{"compound": "wurtzite AlN", "space_group": "P6_3mc", "system": "nitrogen–zirconium complex (N_i–Zr_Al), charge 0, Cs symmetry, atom: the defect's N, with 1 N, 2 Al and 1 Zr as neighbours", "method": "r2SCAN", "single-atom (Einstein) wavenumber (stiffest axis, with all other atoms held) [cm-1]": 913, "single-atom (Einstein) wavenumber (middle axis, with all other atoms held) [cm-1]": 558, "single-atom (Einstein) wavenumber (softest axis, with all other atoms held) [cm-1]": 526}
{"compound": "4H-SiC", "space_group": "P6_3mc", "system": "silicon-site vanadium complexed with carbon-site sulfur, 4H polytype, charge 0, Cs but nearly C3v symmetry, atom: the defect's S, with 3 Si and 1 V as neighbours", "method": "r2SCAN", "single-atom (Einstein) wavenumber (stiffest axis, with all other atoms held) [cm-1]": 408, "single-atom (Einstein) wavenumber (middle axis, with all other atoms held) [cm-1]": 405, "single-atom (Einstein) wavenumber (softest axis, with all other atoms held) [cm-1]": 393}